{"formula": "tetragonal Ag2HgGeS4", "sg": "I-4", "xc": "r²SCAN", "heat of formation [eV per atom]": -0.3}
{"formula": "orthorhombic W-Pt compound WPt2 (001)", "sg": "Cmcm", "case": "4.5-Å-thick slab", "xc": "r2SCAN+SOC", "E_surf [J m-2]": 2.1}
{"formula": "tetragonal BaLu2O4 (barium lutetium oxide)", "sg": "I41/amd", "case": "S substitutional on O (SO), substitution level 1/16", "xc": "r2SCAN+D3(BJ)", "calculated max. energy gap near EF [eV]": 3.449, "calculated energy gap between occupied and unoccupied states [eV]": 3.449}
{"formula": "tetragonal V2SiO5", "sg": "I41/amd", "case": "Ge substitutional on Si (Ge_Si), substitution level 1/4", "xc": "r²SCAN", "net magnetic moment of the simulation cell (spin only) [μB]": 16, "largest single-site spin moment (m_max) [μB]": 1.660}
{"formula": "cubic Ta-W-Mo compound TaW2Mo (110)", "sg": "Fm-3m", "case": "4.5-Å-thick slab", "xc": "AM05", "remark": "doubtful: it includes the strain energy of another functional's geometry", "E_surf [J m-2]": 3.4}
{"formula": "hexagonal Mg-Zr-Al compound MgZrAl (10-10)", "sg": "P-62m", "case": "6.8-Å-thick slab", "xc": "HSE06", "remark": "doubtful: it includes the strain energy of another functional's geometry", "E_surf [J m-2]": 1.6}
{"formula": "orthorhombic TiVO4 (titanium vanadium oxide)", "sg": "Pmc21", "case": "neutral O vacancy (Vac_O) (next to 2 Ti and 1 V), 24-atom supercell, referenced to the pure elements", "xc": "HSE06", "remark": "doubtful: it includes the strain energy of another functional's geometry", "formation energy E_f [eV]": 4.9}
{"formula": "hexagonal Ca3STe2 (10-10)", "sg": "P63/mmc", "case": "7.3-Å-thick slab", "xc": "HSE06", "remark": "doubtful: the cells may differ in a second way, such as a distortion that only some of them made, so their differences needn't come from the stated change", "valence band maximum below the vacuum level [eV]": 4.4}
{"formula": "orthorhombic Li2O (lithium oxide)", "sg": "Pnma", "case": "(010) surface plane, 9.3-Å-thick slab", "xc": "PET-OMAD-S (machine-learned potential)", "E_surf [J m-2]": 0.8}
{"formula": "Sc2NiAl4Si2 (scandium nickel aluminum silicide)", "case": "(001)-oriented film, ≈9-Å-thick layer with the outermost Sc substituted by Mg, indices in the ordered crystal's lattice basis", "xc": "optB88-vdW", "remark": "doubtful", "work function [eV]": 3.2}
{"formula": "cubic NaCaCoH6 (sodium calcium cobalt hydride)", "sg": "F-43m", "case": "neutral Ca vacancy (VCa), 36-atom supercell, referenced to the pure elements", "xc": "WC", "remark": "doubtful: it includes the strain energy of another functional's geometry", "formation energy E_f [eV]": 7.2}
{"formula": "Y2ScGe2", "sg": "P4/mbm", "case": "(100) surface, 10.9 Å film", "xc": "PBEsol", "density of states N(E) averaged over approximately EF ± 0.2 eV [states/eV per atom]": 0.916}
{"formula": "monoclinic Zr5NbB3C2", "sg": "C2/m", "xc": "r²SCAN", "average bond length from C to its 6 closest atoms [angstrom]": 2.348, "average bond length from B to its 6 closest atoms [angstrom]": 2.384}
{"formula": "orthorhombic Rh-Cu-Ag compound Rh4Cu2Ag3", "sg": "Immm", "xc": "PBEsol", "spectral reflectance at 589 nm [%]": 68.72, "n(589 nm)": 2.682, "k at 589 nm": 4.554, "n(193 nm)": 0.963, "k at 193 nm": 1.640}
{"formula": "tetragonal Zn5S2SeTe2", "sg": "I-4m2", "xc": "HSE06", "calculated max. energy gap near EF [eV]": 1.934, "calculated energy gap between occupied and unoccupied states [eV]": 1.934}
{"formula": "HfNb4C3", "sg": "P63/mmc", "case": "N substituting for C (site 2 of 2), 5.56% N", "xc": "HSE06", "density of states N(E) averaged over approximately EF ± 0.4 eV [states/eV per atom]": 0.400}
{"formula": "tetragonal Ta-Mo compound TaMo3", "sg": "P4/mmm", "case": "Pb substitutional on Mo (PbMo) (site 1 of 4), substitution level 1/24", "xc": "HSE06", "density of states N(E) averaged over approximately EF ± 0.4 eV [states/eV per atom]": 0.419}
{"formula": "pyrochlore Sc2Si2O7", "xc": "HSE06", "calculated energy gap [eV]": 5.7}
{"formula": "NaSnF2Br", "sg": "P21/m", "case": "(001) surface, 7.7 Å film", "xc": "HSE06", "CBM depth below vacuum [eV]": 1.8}
{"formula": "BaAgF6", "sg": "R-3m", "xc": "SevenNet-0 (machine-learned potential)", "volume [Å^3/atom]": 16}
{"formula": "monoclinic Hg3Zn5Te8 (mercury zinc telluride)", "sg": "Cm", "case": "Al substitutional on Zn (AlZn) (site 3 of 4), substitution level 1/10", "xc": "r²SCAN", "ΔE_sub [eV]": 0.9}
{"formula": "hexagonal Hf-Ag-Sn compound Hf5AgSn3", "sg": "P63/mcm", "xc": "r²SCAN", "unit-cell edge length a [angstrom]": 8.632, "c [angstrom]": 5.859}
{"formula": "tetragonal Pt-Au-Zn compound PtAu2Zn", "sg": "P4mm", "case": "Cu substitutional on Zn (CuZn), substitution level 1/8", "xc": "r²SCAN", "unit-cell edge length a [angstrom]": 2.910, "c [angstrom]": 7.476, "average nearest-neighbor distance at the 12-coordinate dopant site [angstrom]": 2.733, "change in average atomic volume [%]": -0.446}
{"formula": "hexagonal Ba-Ir compound BaIr (10-10)", "sg": "P63/mmc", "case": "11.3-Å-thick slab", "xc": "HSE06", "remark": "doubtful: the cells may differ in a second way, such as a distortion that only some of them made, so their differences needn't come from the stated change", "work function [eV]": 2.9}